{"formula": "gaseous Mo(EtCp)", "case": "name: (ethylcyclopentadienyl)molybdenum", "xc": "PBE0-D3(BJ)//ωB97X-D3(BJ)", "electronic energy of the doublet relative to the sextet [eV]": 0.33, "electronic energy of the quartet relative to the sextet [eV]": 0.22}
{"formula": "gaseous Cr(PF3)3⁻", "case": "sextet, anion of: tris(trifluorophosphine)chromium", "xc": "r2SCAN-D4//ωB97X-D3(BJ)", "remark": "a ground state's spin is unsure", "electronic energy of the doublet relative to the sextet [eV]": -0.10, "electronic energy of the quartet relative to the sextet [eV]": 0.14}
{"formula": "gaseous Mo(CO)2⁺", "case": "sextet, cation of: dicarbonylmolybdenum", "xc": "r2SCAN-D4//ωB97X-D3(BJ)", "remark": "the doublet is spin-contaminated, so the true gap may differ much", "electronic energy of the doublet relative to the sextet [eV]": 0.35}
{"formula": "gaseous MoCpH⁻", "case": "sextet, anion of: (cyclopentadienyl)hydridomolybdenum", "xc": "ωB97M-V//ωB97X-D3(BJ)", "electronic energy of the doublet relative to the sextet [eV]": 0.20, "electronic energy of the quartet relative to the sextet [eV]": 0.40}
{"formula": "gaseous OsF2⁺", "case": "sextet, cation of: osmium difluoride", "xc": "ωB97M-V//ωB97X-D3(BJ)", "remark": "the doublet is spin-contaminated, so the true gap may differ much", "electronic energy of the doublet relative to the sextet [eV]": 0.50}
{"formula": "gaseous MoMe(CO)", "case": "name: carbonyl(methyl)molybdenum", "xc": "PBE0-D3(BJ)//ωB97X-D3(BJ)", "remark": "the doublet is spin-contaminated, so the true gap may differ much", "electronic energy of the doublet relative to the sextet [eV]": 0.60}
{"formula": "gaseous Mo(MeCp)", "case": "name: (methylcyclopentadienyl)molybdenum", "xc": "ωB97M-V//ωB97X-D3(BJ)", "electronic energy of the doublet relative to the sextet [eV]": 0.16, "electronic energy of the quartet relative to the sextet [eV]": 0.25}
{"formula": "gaseous Mo(CO)(PF3)⁺", "case": "sextet, cation of: carbonyl(trifluorophosphine)molybdenum", "xc": "ωB97M-V//ωB97X-D3(BJ)", "remark": "the doublet is spin-contaminated, so the true gap may differ much; a ground state's spin is unsure", "electronic energy of the doublet relative to the sextet [eV]": 0.63}